Calculated properties

A (11-20)-oriented surface of FeNi (space group R-3m) (thickness t = 8.7 Å) was studied in GGA-PBE, where its net moment equals 1.72 μB/atom. Within WC, In3O6Sc (space group R3) is found to have a volume of 12.7 Å³/atom. Within GGA-PBEsol, a (11-20)-oriented surface of As2BGa (space group R3m) (thickness t = 3.7 Å) is found to have a mean distance to the nearest neighbour of 2.099 Å, a distance between the film's outermost nuclei of 2.696 Å and a shortest distance between two atoms of 1.978 Å. CdSe2Zn (space group P3m1) was studied in PET-MAD-S 1.6 (machine-learned potential), where its volume equals 25.7 Å³/atom. Within PET-OMat-S (machine-learned potential), a (11-20)-oriented surface of Al3AsNP (space group P3m1) (thickness t = 3.7 Å) is found to have a surface energy of 0.25 J/m2. Br4MgZn (space group P-1) was studied in PBE0, where its calculated band gap equals 5.37 eV. Within GGA-PBE, the neutral arsenic self-interstitial (As_i) in c-AsB (supercell of 32 atoms) is found to have a largest shift of a host atom of 1.107 Å. Within r²SCAN+rVV10, a (010)-oriented surface of Mo2NbTi (space group Imm2) (thickness t = 4.4 Å) (remark: doubtful: it includes the strain energy of another functional's geometry) is found to have a surface energy of 2.81 J/m2. A (11-20)-oriented surface of CuPt-ordered AsGa2P (thickness t = 7.8 Å) was studied in r²SCAN, where its electron affinity equals 4.05 eV. LaLuY2O6 (space group P3m1) was studied in HSE06@PBE, where its calculated band gap equals 5.92 eV. The neutral calcium vacancy (VCa) in cubic CaF2 (supercell of 24 atoms) was studied in GGA-PBEsol, where its net spin moment of the cell equals 2 μB and its largest spin moment on one atom equals 0.136 μB. A (100)-oriented surface of FPSrZn (space group P4/nmm) (thickness t = 6.1 Å) was studied in GGA-PBE, where its ionization energy equals 3.82 eV. AlGaO3 (space group R32) was studied in PBE+D3 (remark: doubtful: it includes the strain energy of another functional's geometry), where its energy of formation equals -2.45 eV/atom. Within PBE+D3(BJ), In3PAsSb (space group P3m1) is found to have a calculated band gap of 0.00 eV. A (001)-oriented surface of CoSSb (space group P213) (thickness t = 11.7 Å) was studied in revPBE, where its ionization energy equals 4.40 eV. A (0001)-oriented surface of hcp Lu (thickness t = 10.9 Å) was studied in GGA-PBEsol, where its density of states within about 0.2 eV of the Fermi level equals 2.285 states/eV per atom. Within GGA-PBE, AgKO4Y2 (space group C2/m) is found to have a mean electron mass of 0.45 m_e. Within BLYP+D3(BJ), a substitutional antimony impurity at the germanium site (SbGe) (site 1 of 2) in Ge2O8SiSn (space group Imm2) (substitution level 1/6) (remark: doubtful: it includes the strain energy of another functional's geometry) is found to have a substitution energy of 2.05 eV. TiMoN2 (space group C2/m) was studied in r²SCAN, where its density of states within about 0.4 eV of the Fermi level equals 0.364 states/eV per atom. CSi (space group P3m1) was studied in GGA-PBEsol, where its calculated widest gap near the Fermi level equals 1.628 eV and its calculated gap between filled and empty levels equals 1.628 eV. Experiment gives CSi (4H, P63mc) a band gap of 3.23 eV (300 K). A (100)-oriented surface of Ag2KSbTe4 (space group I-42m) (thickness t = 11.0 Å) was studied in RPBE, where its ionization energy equals 4.49 eV. AlB3GaInN3P3 (space group P3) was studied in MS2 (remark: doubtful: it includes the strain energy of another functional's geometry), where its energy of mixing from Al2GaB3N3P3 and In2GaB3N3P3 in the P31m structure equals -9.075 meV/atom. Br2CsLi (space group P4/nmm) was studied in r²SCAN, where its calculated band gap equals 4.97 eV. AgBr4In (space group P21/c) was studied in PBEsol+D3(BJ), where its mean electron mass equals 0.71 m_e. Within PBE+D3(BJ), a substitutional phosphorus impurity at the sulfur site (PS) (site 6 of 7) in Mo3NbS7Se (space group P3m1) (substitution level 1/21) is found to have a density of states within about 0.4 eV of the Fermi level of 0.213 states/eV per atom. Within GGA-PBEsol, Sc substituting for Al (site 3 of 3) in AlGaN2 (space group P3m1) (1 in 12) is found to have a lattice constant a of 3.164 Å, a lattice constant c of 15.32 Å, a mean distance from the doped site to its 4 nearest neighbours of 2.037 Å and a change in volume per atom of 1.343 %. A 2D sheet of GaInS2 (space group P63mc) (2-layer stack) was studied in HSE06@PBE, where its calculated band gap equals 2.24 eV. Within AM05, FeCoB (space group Fmmm) is found to have a density of states within about 0.4 eV of the Fermi level of 0.838 states/eV per atom, a spin polarisation near the Fermi level of -31.63 % and a largest spin moment on one atom of 1.907 μB. Within r²SCAN, AuGeSc (space group F-43m) is found to have a bulk modulus of 108 GPa. Within PBE0@PBE, a (100)-oriented surface of GeO4Si (space group Cmmm) (thickness t = 9.2 Å) is found to have an ionization energy of 9.58 eV. A (010)-oriented surface of AsNb2P (space group Imm2) (thickness t = 6.8 Å) was studied in LDA, where its mean distance to the nearest neighbour equals 2.483 Å, its distance between the film's outermost nuclei equals 5.511 Å and its shortest distance between two atoms equals 2.442 Å. Within GGA-PBEsol, a (010)-oriented surface of Ag2InSn (space group P21/m) (thickness t = 7.4 Å) is found to have a mean distance to the nearest neighbour of 2.847 Å, a distance between the film's outermost nuclei of 5.189 Å and a shortest distance between two atoms of 2.781 Å.